Simulation summary

r2SCAN+U predicts that Ti18Mn3BaO38 in R-3 (remark: the magnetic order is undecided) has a maximum magnetic moment on an individual atom of 4.29 μB, a magnetization of 0.19 T and a magnetic energy difference ΔE = E_other − EFM (lowest-energy other order) of -4 meV per magnetic atom.

r2SCAN+U gives CuPbF6 in P-1 a maximum magnetic moment on an individual atom of 0.82 μB, a magnetization of 0.00 T and a magnetic energy difference ΔE = E_other − EFM (lowest-energy other order) of -1 meV per magnetic atom.

r2SCAN gives AlTcFe2 in Fm-3m a maximum magnetic moment on an individual atom of 2.66 μB, a magnetization of 0.00 T, a magnitude of the spin polarization at the Fermi level of 0.00 % and a magnetic energy difference ΔE = E_other − EFM (lowest-energy other order) of -145 meV per magnetic atom.

r2SCAN+U gives α-V2Cu3O8 a maximum magnetic moment on an individual atom of 0.72 μB, a magnetization of 0.00 T and a magnetic energy difference ΔE = E_other − EFM (lowest-energy other order) of -5 meV per magnetic atom.